Computed values

S diffusion along the coincidence interface of Rh(111) with bcc Ta(110), commensurate 6:5 supercell, rotated 19.5°, with Ta strained -0.4%/-2.4% by r²SCAN (remark: this method missed its lab check; an idealized interface; may depend on the cell's width; metastable, as the host can rebuild around the defect) → energy of the S–vacancy complex on Rh sites above the most stable S configuration there 0.75 eV